With PBE+D3, we obtain for ordered In₀.₂Ga₀.₄Al₀.₄P (Imm2, #44) (remark: doubtful: it includes the strain energy of another functional's geometry) a formation energy of -0.46 eV per atom.